Computed values

Sc in bcc Mo (at the Σ3 (110) twist GB), substituting for Mo, 2.37 solute atoms per nm²
functional: r2SCAN + Landauer transport
remark: this method missed its lab check on pure metals' clean boundaries; the solute hardly binds there; the solute's site lies off the boundary plane; the solute changed the boundary's structure; may not be converged
specific resistance added to the clean boundary's: 0.21 fΩ m²
specific resistance: 0.970 fΩ m²
mean electron reflection probability: 52.9 %
Landauer conductance per area: 0.5449 ×10¹⁵ S/m²